crystal, symmetry, case, method, remark, result, experiment
ordered Ba0.5Sr0.5TiO3, Cm, -, GGA-PBEsol, -, unit-cell parameter a 5.593 Å; unit-cell parameter b 5.584 Å; c-axis lattice parameter 7.891 Å, -
Sn6Ge8SiC5, Pm, -, LDA, -, "E_mix (ref. Sn3Ge4Si3 and Sn3Ge4C3, both R3m) 59.20 meV per atom", -
MgZr2TiBi2, Immm, "(100) surface, 8.3 Å film", GGA-PBE, -, "near-Fermi-level density of states (DOS, window half-width ≈ 0.2 eV) 0.928 states/eV per atom", -
ordered HgS0.5Se0.5, P3m1, -, PET-MAD-S 1.6 (machine-learned potential), -, min. optical phonon freq. at Γ (imag. as negative) 24.03 cm^-1, -
Pt2Se3S, -, sheet, GGA-PBEsol, doubtful, ionization energy 5.96 eV, -
MgZnNF, P-6m2, "(11-20) surface plane, 7.0-Å-thick slab", PW91, -, ionization energy 4.63 eV, -
GaAl5P2As4, Cm, "(010) surface plane, 18.0-Å-thick slab", GGA-PBE, -, mean nearest-neighbour distance 2.412 Å; separation of the film's two opposite outermost atomic planes 16.69 Å; minimum interatomic distance 2.341 Å, -
ordered ZnS0.6Te0.4, C2, "(100) surface plane, 4.5-Å-thick slab", GGA-PBEsol, -, ionization energy 5.90 eV, -
TiIrSi2, Pmc2_1, "(010) surface plane, 13.9-Å-thick slab", r²SCAN, -, surface energy σ 1.63 J/m², -
ordered Hf0.5Zr0.5N, P-6m2, -, GGA-PBEsol, -, heat of formation -1.94 eV/atom, -
ilmenite-type ZnTiO3, R-3, -, GGA-PBE, -, heat of formation -2.39 eV/atom, formation enthalpy = -309.1 kcal/mol (298 K)
NaAlAsI, Fmmm, -, GGA-PBE, -, min. optical phonon freq. at Γ (imag. as negative) 38.02 cm^-1; mean high-frequency relative permittivity 7.523, -